Calculated properties

rev-vdW-DF2 run on the reaction SiN(C(CH3)(NCH(CH3)2))(CH(CH3)2)* → iPr-amd* + Si* on Co/Si-terminated CoSi2(110), iPr-amd: N,N'-diisopropylacetamidinate finished: N-Si bond length in the transition state (breaking bond) = 2.31 angstrom, magnitude of the TS imaginary frequency with the slab atoms held fixed = 83 cm-1, q_Bader(ads) at the TS = -0.40 e, ZPE correction to E_a,fwd = -0.05 eV
HSE06 on r2SCAN+rVV10 geometries run on tetragonal (P42/nmc) HfO2 with Gd on 12.5% of the cation sites and compensating vacancies on 3.12% of the O sites, clamped to the polar phase's (001) plane at -2% biaxial strain, in its own lowest orientation, one quasi-random Hf28Gd4O62 cell (remark: not checked against measurements; the tetragonal cell is distorted, and is tetragonal only on average; 4f levels left out) finished: calculated bandgap (counting any defect levels) = 5.96 eV
DD-r2SCAN run on rutile TiO2 in P42/mnm, Hg on Ti's site, net spin 0 μB at charge 0 and 1 μB at charge -1, in a metastable form at charge -1 (remark: one charge is never the lowest (negative U); depends on the cell's size; the host also self-traps holes; such values missed their lab check) finished: vertical PL energy, valence band hole captured by the defect at q = -1 = 2.35 eV
a mean-field microkinetic model on r2SCAN+rVV10//rev-vdW-DF2 (worse than guessing on published processes) run on thermal ALD of Al3Ta on Al-terminated Al3Ta(110) from Ta(CH3)3Cl2, then Al(CH3)3, doses: 10 Pa for 2 s then 100 Pa for 10 s, with 5 s purges (remark: this model missed its lab check; growth from the precursor alone may be false; the model has no sink for the precursor's carbon, so any that stays limits growth; saturation is unsure, as dense layers rebuild the surface; growth, with solid C favoured; the co-reactant alone keeps depositing its own metal; not yet steady) finished: net growth per cycle (GPC) of Al at 300 °C = 3.1 atoms/nm², net growth per cycle (GPC) of Ta at 300 °C = 1.0 atoms/nm²
r2SCAN+rVV10 run on free-standing (010) slab of polar orthorhombic (Pca21) HfO2 with 6 cation layers, polar axis c, 2×1 cell, bare, doped with 1 Si for Hf per 53 Å² cell, dopants in the middle layers (remark: not checked against measurements) finished: mean bond-vector displacement upon doping in cation plane 1, counted from the undoped film's higher-vacuum-level face = 0.09 angstrom, mean bond-vector displacement upon doping in cation plane 2, counted from the undoped film's higher-vacuum-level face = 0.15 angstrom, mean bond-vector displacement upon doping in cation plane 3, counted from the undoped film's higher-vacuum-level face = 0.31 angstrom, mean bond-vector displacement upon doping in cation plane 4, counted from the undoped film's higher-vacuum-level face = 0.23 angstrom, mean bond-vector displacement upon doping in cation plane 5, counted from the undoped film's higher-vacuum-level face = 0.07 angstrom, mean bond-vector displacement upon doping in cation plane 6, counted from the undoped film's higher-vacuum-level face = 0.03 angstrom
PBEsol ΔSCF on r2SCAN+rVV10 geometries run on α-cristobalite SiO2(101) with 4.9 OCH3 per nm², surface O atom (bonded to H and Si; donating an H bond to Br; 1.3 Å below the adsorbate-free surface's top heavy atom) beside reacted HBr (split into CH3Br (with CH3 from the slab, with no bond to the surface) and H (on O)), coverage 0.61 per nm² (remark: its lab check passed, but had no case like this; other products may be lower) finished: binding energy E_b of the oxygen 1s level with respect to the vacuum level of the surface without adsorbates (calibrated to one measured line) = 537.11 eV, O 1s CLS relative to the substrate component = 0.25 eV
r2SCAN on HSE06 geometries run on hexagonal boron nitride, substitutional Mg on the B site adjacent to a B-on-N antisite, at the measured lattice, charge +2, spin 1/2, about Cs symmetry, nucleus: B with 3 N at 1.43 to 1.48 Å, 2.52 Å from the atom with the most spin, mean of 2 alike finished: C_Q(¹¹B) = 3.74 MHz, net unpaired spin inside the atomic Voronoi polyhedron = 0.012 electrons
harmonic transition-state theory on optB88-vdW//rev-vdW-DF2 run on the reaction CF* → C* + F* on Ru(0001) precovered with 3.9 CN per nm², 1.02 nm² cell (remark: the same calculation in rev-vdW-DF2 missed its lab check on clean surfaces' barriers) finished: log10 of the rate constant of the forward reaction in s⁻¹ at 200 °C = 0.9, log10 of the rate constant of the forward reaction in s⁻¹ at 300 °C = 3.0, log10 of the rate constant of the forward reaction in s⁻¹ at 400 °C = 4.5, log10(k_rev/s⁻¹) at 300 °C, per site at unit coverages = 3.3